{"compound": "δ′-NbN(11-20) surface", "space_group": "#194", "system": "film thickness 4.5 Å", "method": "r2SCAN+D3(BJ)", "density of states within about 0.2 eV of the Fermi level [states/eV per atom]": 0.640}